Computed values

According to GGA-PBEsol, randomly placed W vacancies in WSi2 (I4/mmm) (5.8 per 100 lattice sites, or 17% of the W sites) has a typical spacing from one tungsten atom to the closest other tungsten atom of 3.15 angstrom, a typical shortest W–Si distance for each W atom of 2.57 angstrom and a typical spacing from one silicon atom to the closest other silicon atom of 2.55 angstrom.